{"compound": "copper uranium oxide (Cu3UO4)", "space_group": "I4/mmm", "method": "PBEsol", "density [g/cm³]": 9.366, "mean distance to the nearest neighbour [Å]": 2.076, "lattice constant a [Å]": 4.581, "lattice constant c [Å]": 8.323, "mean distance from the Cu site to its 6 nearest neighbours [Å]": 2.219}
{"compound": "YSi2", "space_group": "I4/mmm", "method": "HSE03", "remark": "without LO-TO splitting", "highest zone-center phonon [cm⁻¹]": 519}
{"compound": "Nb-Ir-Pb compound NbIrPb", "space_group": "F-43m", "method": "HSE06", "formation energy [eV per atom]": -0.36}
{"compound": "Co-Pb compound CoPb2", "space_group": "I4/mcm", "method": "LDA", "formation energy [eV per atom]": 0.22}
{"compound": "hafnium molybdenum tin sulfide (HfMoSn2S8)", "space_group": "C2/m", "system": "under 2 GPa pressure", "method": "r²SCAN+SOC", "volume [Å³ per atom]": 22.1}
{"compound": "Pb2STe", "space_group": "R-3m", "method": "PBEsol", "lowest optical phonon at the zone centre (negative if imaginary) [cm⁻¹]": 32.44}
{"compound": "Rh5Ni", "space_group": "P4/mmm", "system": "+2% uniaxial strain along [001], other dimensions held", "method": "MACE-MPA-0 (machine-learned potential)", "lowest optical phonon at the zone centre (negative if imaginary) [cm⁻¹]": 87.91}
{"compound": "rubidium lithium rhodium fluoride (Rb2LiRhF6)", "space_group": "Fm-3m", "method": "optB88-vdW", "volume [Å³ per atom]": 14.1}
{"compound": "palladium bromide (PdBr4)", "space_group": "I4_1md", "method": "HSE06", "remark": "doubtful: it relaxed to a cell whose proportions differ from the given one's by over 8%", "calculated smallest direct gap [eV]": 0.615}
{"compound": "Sc-Zn-Ga compound Sc3Zn2Ga", "space_group": "P-3m1", "system": "biaxial ε_∥ = +1.6%, (0001) plane", "method": "r2SCAN", "density of states within about 0.2 eV of the Fermi level [states/eV per atom]": 0.690, "energy relative to the unstrained cell [meV/atom]": 5.973, "mean in-plane stress, positive in tension [GPa]": 3.175}
{"compound": "platinum boride (PtB)", "space_group": "P6_3/mmc", "method": "HSE06", "formation energy [eV per atom]": 0.01}
{"compound": "CaCu2GeS4", "space_group": "I222", "method": "TASK", "remark": "doubtful", "hole mass (harmonic mean over directions) [m_e]": 0.979}